DFT results

CuPt-ordered InGaAs₂ / r2SCAN+rVV10 / mean atomic volume 25.3 A^3/atom